Simulation summary

1. Ca$_8$Mg$_2$Ga in C2/m: DFT (r2SCAN) nearest-neighbour Ca–Ga distance 3.08 angstrom, nearest-neighbour Ca–Mg distance 3.33 angstrom
2. La$_2$Ni$_3$PdSi$_4$ in P-4m2: DFT (r2SCAN) unscreened plasma energy of the conduction electrons 4.31 eV, lowest principal unscreened plasma frequency 3.02 eV, lowest plasmon energy ħω_pl 15.31 eV, opaque-surface solar absorptance α$_{sol}$ 44 %, luminous transmittance of a 10 nm thick film 32 %, width of the energy range where the principal components of Re ε differ in sign 0.00 eV
3. Sr$_6$Sb$_2$ON in Fm-3m: r2SCAN+rVV10 atomic volume 27 Å³ per atom
4. Sr$_6$PN$_2$F$_3$ in C2/m: r2SCAN shifted to the HSE06 gap n(0) 2.14, high-frequency dielectric constant 4.60, n(589 nm) 2.40, optical anisotropy Δn in the long-wavelength limit 0.053, refractive-index anisotropy at 589 nm 0.117, photon energy hν at the 1 per micron onset of direct absorption 2.21 eV